Computed values

Zn4AuP7 [P1, #1], two solute atoms far from each other
functional: r2SCAN
remark: doubtful: the reference from which the result counts may be unsound
pair interaction energy E_int (negative values indicate attraction): -0.087 eV

Y2AgSe [Cmcm], (110) surface, 3.9 Å film
functional: r2SCAN+SOC
remark: doubtful: it includes the strain energy of another functional's geometry
γ_surf: 1.16 J m-2

cubic Laves phase ZrMo2
functional: MS-PBEl
density of states within about 0.4 eV of the Fermi energy: 0.610 states/eV per atom

Mg3ZnO4 [P-43m], neutral O vacancy, 32-atom cell
functional: PBEsol+SOC
calculated widest DOS gap near the Fermi level EF: 2.170 eV
calculated energy separation between the highest filled and lowest empty states: 2.170 eV

Ti6In2O (111) surface [Fm-3m, #225], 9.5 Å slab
functional: r2SCAN+rVV10
γ_surf: 2.26 J m-2

LiAg3Cl4 [I-42m], (100) surface, 8.7 Å film
functional: PBEsol
E_vac − E_VBM: 7.01 eV

ScHfZr6 [Amm2, #38], neutral Zr(Sc) defect, vs. pure elements, 32 atoms/cell
functional: HSE06
remark: doubtful: it includes the strain energy of another functional's geometry
E_form: 0.15 eV

Sc4PdIn3 [P4/mmm, #123]
functional: PBEsol
C33: 92.74 GPa
C44: 56.92 GPa
νH: 0.324

CeY3Rh4P4 [C2, #5]
functional: r2SCAN
average nearest-neighbor distance around Y (CN = 12): 3.058 angstrom
average nearest-neighbor distance around Ce (CN = 12): 3.062 angstrom

Ta4Ga2C, (100)-oriented film, slab thickness of about 7 Å, indexed in the ordered cell, Ta atoms nearest the surface replaced with Nb
functional: rMS-RPBEl
work function: 4.04 eV

Zr6IrBi2 [P-62m, #189]
functional: r2SCAN
formation energy: -0.59 eV/atom

GaAl2PSb2 (010) surface [Cm, #8], 8.4 Å slab
functional: LDA
E_vac − E_VBM: 5.09 eV

BaPdP, (11-20) film, about 8 Å thick (on the ordered crystal's own axes), with Ca for the outermost Ba
functional: HISS
calculated minimum direct band gap: 0.220 eV

Li2BaSrSb2 (11-20) surface [P-3m1, #164], 4.8 Å slab
functional: HISS
electron affinity (EA): 2.12 eV

BaMgLaRuO6 [I-4, #82]
functional: GW (G₀W₀@r2SCAN)
remark: not the ground state
calculated widest DOS gap near the Fermi level EF: 2.069 eV
calculated energy separation between the highest filled and lowest empty states: 2.069 eV

Sr4SbTe2Cl (100) surface [I4/mmm, #139], 16.3 Å slab
functional: HSE06
γ_surf: 0.31 J m-2

rock-salt GaP [Fm-3m], (001) surface, 12.7 Å film
functional: r2SCAN
work function: 4.87 eV
experiment: GaP (F-43m): work function = 4.7 eV

Cs2CoSiO4 [Cmc2_1, #36], vanadium atom occupying a silicon lattice site, sublattice concentration 1/4
functional: PBEsol+U
cell spin magnetic moment: 11 μB
max. atomic spin moment ms: 2.721 μB

Ti6MoCo5 [Cmmm], (010) surface, 18.8 Å film
functional: PBEsol
work function: 4.34 eV

CdInSbS [R3m, #160]
functional: MACE-MPA-0+D3(BJ) (machine-learned potential)
remark: without LO-TO splitting
highest Γ-point phonon frequency: 269 cm^-1

Ni2SeTe2 [P-1], (010) surface, 10.6 Å film
functional: HSE06
remark: doubtful: it includes the strain energy of another functional's geometry
γ_surf: 0.59 J m-2

Rb2MnF5 [P4/mmm, #123], neutral H(i) defect, 32 atoms/cell
functional: PBEsol
remark: doubtful
cell spin magnetic moment: 0.006 μB
max. atomic spin moment ms: 3.679 μB

YbAu2 [I4/mmm], (110) surface, 7.8 Å film
functional: PBEsol
γ_surf: 0.85 J m-2

Cu3Sn [P6_3/mmc, #194], Y(Sn) defect, sublattice concentration 1/6
functional: r2SCAN+SOC
density of states within about 0.4 eV of the Fermi energy: 0.285 states/eV per atom